Computed values

## tetragonal VSe2O6 (P4cc)
r²SCAN+U results
n-type DOS effective mass: 5.7 m_e
effective density of states at the conduction band edge at 300 K: 3.4e+20 cm^-3
ΔE to next CB (same spin): 0.00 eV
separation between Ec↑ and Ec↓: 0.35 eV
hole eff. mass: 50 m_e
hole DOS mass mdh: 14 m_e

## monoclinic Sr2AgGa2 (C2/m)
DFT-r2SCAN results
bulk modulus B0: 26 GPa

## orthorhombic Sr2AuIn2 (Amm2)
DFT-r2SCAN results
perceptual lightness L*: 73
a*: 9
b* coordinate in CIELAB colour space: 2
C*: 9

## SrVTeO6 (P312)
GW (G₀W₀@r²SCAN) results
calculated bandgap: 2.19 eV

## triclinic La4Ti3O12 (P-1)
DFT-r2SCAN results
stiffness coefficient c44: 80.9 GPa
stiffness coefficient c55: 75.6 GPa
stiffness coefficient c66: 75.5 GPa
stiffness coefficient c14: 5.2 GPa
stiffness coefficient c15: 1.0 GPa
stiffness coefficient c16: 4.3 GPa

## hexagonal Y3Ir2PtZn3 (P-62m)
DFT-r2SCAN results
E_form: -0.83 eV atom⁻¹

## monoclinic La6SbTe5 (C2/m), 121Sb Mössbauer spectrum
r²SCAN+rVV10 results
isomer shift at Sb nuclei (InSb standard): 1.25 mm/s
Sb Mössbauer quadrupole coupling constant e²qQ: -0.18 mm/s

## tetragonal Ca5Zn4Sn (P4/mmm)
DFT-r2SCAN results
volume per atom: 25.1 Å^3/atom